diamond cubic Si (space group Fd-3m), Ga on Si's site next to Se on Si's site, charge 0, spin 1/2, about C3v symmetry, nucleus: Si with 3 Si at 2.34 Å and 1 Se at 2.49 Å, with the most spin, mean of 3 alike
functional: r2SCAN on HSE06 geometries
remark: probably depends on the cell's size
net spin on the atom (in its Voronoi cell): 0.112 electrons

m-HfO2, Zr-on-Hf substitution neighboring a Ba-on-Hf substitution, charge -1, spin 1/2, about C1 symmetry, nucleus: Hf with 7 O at 2.00 to 2.74 Å, 2.74 Å from the atom with the most spin
functional: hybrid DFT (HSE06)
remark: this charge is never the stable one
net spin on the atom (in its Voronoi cell): -0.011 electrons
net p spin on the atom (in its PAW sphere): -0.001 electrons
net d spin on the atom (in its PAW sphere): -0.009 electrons

4H-SiC (space group P63mc), O on C's site next to S on C's site, 4H polytype, charge +1, spin 1/2, on the hexagonal site of C and the hexagonal site of C, about C1 symmetry, nucleus: C with 4 Si at 1.88 to 1.89 Å, 4.73 Å from the atom with the most spin
functional: PBEsol on HSE06 geometries
remark: probably depends on the cell's size; sensitive to the k-mesh
net spin on the atom (in its Voronoi cell): 0.011 electrons

C (space group Fd-3m), O on C's site next to a vacancy of C, charge +1, spin 1/2, about Cs symmetry, nucleus: C with 4 C at 1.54 to 1.56 Å, 4.4 Å from the atom with the most spin
functional: r2SCAN on HSE06 geometries
remark: may be spin-contaminated
net spin on the atom (in its Voronoi cell): -0.029 electrons

HfZrO4 (space group Pc), Pt on Hf's site, polar orthorhombic phase, Hf and Zr in alternate (001) planes, charge -3, spin 1/2, about C1 symmetry, nucleus: Pt with 3 O at 2.00 to 2.26 Å, 1 Zr at 2.77 Å and 1 Hf at 2.94 Å, part of the defect and with the most spin
functional: DD-PBE0 on HSE06 geometries
remark: this charge is never the stable one
net spin on the atom (in its Voronoi cell): 0.656 electrons

monoclinic O2Zr, Os-on-Zr substitution, charge +1, spin 3/2, about C1 symmetry, nucleus: Zr with 7 O at 2.04 to 2.25 Å, 3.22 Å from the atom with the most spin
functional: DD-PBE0 on HSE06 geometries
net spin on the atom (in its Voronoi cell): 0.003 electrons

zircon-type HfO4Si, N-on-O substitution neighboring a B-on-Si substitution, charge +3, spin 1/2, about C1 symmetry, nucleus: Hf with 8 O at 2.00 to 2.43 Å, 3.32 Å from the atom with the most spin
functional: r2SCAN on HSE06 geometries
net spin on the atom (in its Voronoi cell): 0.016 electrons

cubic AsGa, interstitial Co, charge +1, spin 1, about Td symmetry, nucleus: Ga with 4 As at 2.45 to 2.46 Å, 8.39 Å from the atom with the most spin, mean of 24 alike
functional: PBEsol on HSE06 geometries
net spin on the atom (in its Voronoi cell): 0.001 electrons

wurtzite GaN (space group No. 186), N self-interstitial neighboring a Si-on-Ga substitution, charge +1, spin 1/2, about Cs symmetry, nucleus: Si with 4 N at 1.69 to 1.78 Å, part of the defect, 2.61 Å from the atom with the most spin
functional: PBEsol on HSE06 geometries
net spin on the atom (in its Voronoi cell): 0.031 electrons

α-quartz O2Si (space group No. 154), interstitial Na neighboring a C-on-O substitution, charge 0, spin 1/2, about C1 symmetry, nucleus: Si with 3 O at 1.60 to 1.65 Å and 1 C at 1.85 Å, part of the defect, 1.85 Å from the atom with the most spin
functional: r2SCAN on HSE06 geometries
net spin on the atom (in its Voronoi cell): 0.011 electrons